fluorinated m-HfO2(-111), F areal density 18.3 × 10¹⁴ cm⁻², reaction Hf* + 4 F* + 4 H2O(g) → Hf vacancy + Hf(OH)4(g) + 4 HF(g) at a top Hf atom (originally bonded to 6 F; already out on the surface, 6.3 Å from its lattice site), rebuilt surface structure, A_cell = 1.31 nm² | ωB97M-V//r²SCAN+rVV10 (remark: r2SCAN+rVV10 missed its lab check on which materials etch; the surface has many rebuilt forms, and lower ones may exist; the surface is metastable, as it has a lower form) | net reaction energy per atom removed 4.71 eV
α-AlF3(01-12), five-coordinated site, reaction Al* + 3 F* + CH3COOH(g) → Al vacancy + AlF2(CH3COO)(g) + HF(g) at a top Al atom (originally bonded to 5 F), 1.92 nm² surface cell | HSE06-D3(BJ)//r²SCAN+rVV10 (remark: r2SCAN+rVV10 missed its lab check on which materials etch) | net reaction energy per atom removed 4.73 eV
GaF3(01-12) at its sixfold site, reaction Ga* + 3 F* + 3 Hacac(g) → Ga vacancy + Ga(acac)3(g) + 3 HF(g) at a top Ga atom (originally bonded to 6 F), 2.01 nm² cell | HSE06-D3(BJ)//r²SCAN+rVV10 (remark: r2SCAN+rVV10 missed its lab check on which materials etch) | net reaction energy per atom removed 2.95 eV
ZnF2(101), reaction Zn* + 2 F* + CH4(g) → Zn vacancy + ZnF(CH3)(g) + HF(g) at a top Zn atom (originally bonded to 5 F), 1.32 nm² surface cell | HSE06-D3(BJ)//r²SCAN+rVV10 (remark: r2SCAN+rVV10 missed its lab check on which materials etch) | net reaction energy per atom removed 4.04 eV
ScF3(100) at its fivefold site, reaction Sc* + 3 F* + 3 Hdmae(g) → Sc vacancy + Sc(dmae)3(g) + 3 HF(g) (dmae = 2-dimethylaminoethoxide) at a top Sc atom (originally bonded to 5 F), 1.62 nm² surface cell | r²SCAN+rVV10 (remark: this method missed its lab check on which materials etch; includes a rearrangement of the surface; the vacancy's form may be peculiar to r2SCAN+rVV10) | net reaction energy per atom removed 5.28 eV